Compound	Symmetry	Case	Theory	Remark	Electron effective mass [m_e]	measured
trigonal SnSi$_{5}$C$_{6}$	P3m1, No. 156	-3% biaxial strain in the (0001) plane	PBE	-	0.46	-
monoclinic CdZnSi$_{2}$O$_{6}$	C2/c, No. 15	-	PBE	-	0.39	-
SnPbHf2O6	Amm2	+2% biaxial strain in the (010) plane, other dimensions held	r2SCAN	-	0.37	-
Na5LiS6	Amm2	-0.75% biaxial strain in the (001) plane	LDA	-	0.35	-
rhombohedral Si$_{3}$Ge$_{3}$N$_{8}$	R3, No. 146	-	PBE	-	0.38	-
CuAlTe$_{2}$ (copper aluminum ditelluride)	-	free-standing 2D crystal, +6% uniaxial strain in its plane, at right angles to a shortest lattice vector, other dimensions held	optB88-vdW	-	0.21	-
Ge$_{2}$SeTe	-	free-standing 2D crystal, -1% uniaxial strain in its plane, at right angles to a shortest lattice vector	r2SCAN+rVV10	doubtful	0.13	-
hexagonal AlB$_{3}$As$_{4}$	P$\bar{6}$m2, No. 187	-	PBE+D3(BJ)	-	0.30	-
trigonal magnesium zinc oxide MgZnO$_{2}$	P$\bar{3}$m1, No. 164	+1.2% uniaxial strain along [11-20]	LDA	-	0.29	-
gray selenium	-	-0.75% uniaxial strain along [11-20]	rev-vdW-DF2	doubtful: it relaxed to a cell whose proportions differ from the given one's by over 8%	0.10	-
β-germanium nitride	P6$_{3}$/m, No. 176	-1% biaxial strain in the (0001) plane	PBE	-	0.24	-
GeSi2N4	Pm	-	PBE	-	0.40	-
cubic K$_{2}$SeBr$_{6}$ (potassium hexabromoselenate)	Fm$\bar{3}$m, No. 225	+2% uniaxial strain along [111], other dimensions held	PBE	doubtful	0.41	-
tetragonal Hf$_{2}$GeSiO$_{8}$	P$\bar{4}$m2, No. 115	-	PBEsol	-	0.71	-
hexagonal WMoSe$_{2}$Te$_{2}$	P$\bar{6}$m2, No. 187	-	PBE	-	0.71	-
cubic perovskite barium stannate	-	-1% uniaxial strain along [001]	PBEsol	-	0.16	BaSnO3 (Pm-3m): electron mass 0.35 m_e (film, 9e+19 carriers per cm³, La-doped, heteroepitaxial on SrTiO3, IR spectroscopy)
tetragonal calcium zirconium lead oxide Ca$_{2}$ZrPbO$_{6}$	P4/mmm, No. 123	-	rSCAN	-	0.32	-
monoclinic LaAlO$_{3}$ (lanthanum aluminate)	P2$_{1}$/m, No. 11	-	PW91	-	0.60	-
orthorhombic strontium zirconium tin oxide Sr$_{4}$ZrSn$_{3}$O$_{12}$	Pmmm, No. 47	at 2 GPa	mBJ	-	0.35	-
Hf4S7Se	P3m1	-1.5% biaxial strain in the (0001) plane	LDA	-	0.42	-
orthorhombic BaTiO$_{3}$ (barium titanate)	C222$_{1}$, No. 20	-	WC	-	0.80	BaTiO3 (P4mm): electron mass 6.5 m_e
orthorhombic CsRbPdBr$_{5}$Cl	Imm2, No. 44	-	r2SCAN	doubtful	0.59	-
rhombohedral potassium bismuth oxide KBiO$_{2}$	R$\bar{3}$m, No. 166	-	PBEsol	-	0.34	-
AgNO2	Imm2	-	LDA	-	1.38	-
rhombohedral zinc indium aluminum oxide Zn$_{2}$InAl$_{3}$O$_{8}$	R$\bar{3}$m, No. 166	at 4 GPa	r2SCAN	-	0.34	-
trigonal In$_{4}$Se$_{3}$S	P$\bar{3}$m1, No. 164	P-3m1 order with 17% unlike pairs	r2SCAN	-	0.14	-
monoclinic Ge$_{4}$S$_{2}$SeTe	Pm, No. 6	-	rev-vdW-DF2	doubtful	0.28	-
tetragonal Pb$_{2}$SSe	P4/nmm, No. 129	-	rVV10	-	0.14	-
tetragonal GeSiO$_{4}$	I4$_{1}$md, No. 109	-	LDA	-	0.36	-
hexagonal LuH$_{3}$O$_{3}$	P6$_{3}$, No. 173	+3% biaxial strain in the (11-20) plane	TPSS	doubtful: the cell may not be fully relaxed	0.45	-
rhombohedral NaInO$_{2}$ (sodium indate)	R$\bar{3}$m, No. 166	+2% uniaxial strain along [11-20]	PBEsol	-	0.27	-
monoclinic GeSi$_{3}$O$_{8}$	P2/m, No. 10	+3% biaxial strain in the (001) plane	PBEsol	-	0.40	-